Simulation summary

An O atom (bonded to 3 Ga at 1.83 to 1.89 Å) (the 2nd highest in coupling of 3 such) in non-crystalline Ga₂O₃ (undefected host, quenched structure no. 6) was studied in HSE06 on r²SCAN geometries (remark: such values missed their lab check; a learned potential made the glass), where its ¹⁷O quadrupolar coupling constant C_Q equals 6.47 MHz.
An O atom (bonded to 1 In and 2 Ga; 3.67 Å from the defect) at interstitial H (charge +1; as a hydroxyl; nearest metals In at 2.6 Å, Zn at 2.7 Å, In at 2.8 Å, Zn at 2.9 Å and In at 3.0 Å) in amorphous In-Ga-Zn oxide (In:Ga:Zn = 1:2:1) was studied in DFT (r2SCAN) (remark: such values missed their lab check; a learned potential made the glass), where its ¹⁷O quadrupolar coupling constant C_Q equals 4.70 MHz and its asymmetry ηQ of the quadrupole coupling tensor equals 0.82.